| Formula | Symmetry | Theory | Remark | Result |
|---|---|---|---|---|
| Al8Si | I4/mmm | DFT-PBEsol | - | formation energy 0.03 eV/atom |
| CsK3Au2As2 | Pm | MACE-MPA-0 (machine-learned potential) | without LO-TO splitting | maximum zone-center phonon frequency (no LO-TO splitting) 199 cm-1 |
| SrLaO4 | Cm | DFT (r2SCAN) | doubtful: two programs disagree under PBEsol | shortest O–X distance (X in the first shell) 1.368 angstrom |
| NiAs-type BeTe | P6_3/mmc | DFT (r2SCAN) | - | atomic volume 19.4 Å^3/atom |